Calculated properties

Crystal; Case; Functional; Remark; Result
amorphous SiO2 with 4.1 OH per nm²; "C atom (in C4H12NSi; bonded to 3 H and Si; one of 2 alike) of the adsorbed product of the step O-H* + SiMe2(NMe2)2 → O-SiMe2(NMe2)* + HNMe2, coverage 0.69 per nm²"; r2SCAN ΔSCF on r2SCAN+rVV10 geometries; "its lab check passed, but had no case like this; one small patch, and a learned potential made the glass; the surface is metastable, as it has a lower form; the product may have lower forms"; core-level C 1s binding energy (from the vacuum level of the adsorbate-free surface, calibrated to one measured line) 289.98 eV
Ni(tmeda)Cl adsorbed on Ni-terminated δ-Ni2Si(100) (axes b < a < c); tmeda: tetramethylethylenediamine; rev-vdW-DF2; some starts fell apart, so it may be short-lived; "C-C bond length within the adsorbate 1.52 Å; Ni-Cl bond length within the adsorbate 2.33 Å"
HfO2(-111) in the monoclinic phase, hydroxylated, with 2.3 atop and 2.3 bridge-site OH per nm² and 3.1 OH per nm² exchanged for Cl; 1.31 nm² cell; r2SCAN+rVV10; -; shift of the vacuum level from the unmodified surface (against the potential deep in the slab) 0.58 eV
complexation of aqueous [Sn(OH)4(H2O)2] by NH3 to form [Sn(NH3)(OH)4(H2O)] with loss of H2O; -; ωB97M-V/SMD//B3LYP-D4 with 12 explicit outer waters; not checked against measurements, and ωB97M-V/SMD's mean absolute error on binding constants is 1.8 log units; "log10 of the equilibrium constant at 25 °C 5.8; standard Gibbs energy of reaction at 25 °C -33.4 kJ/mol"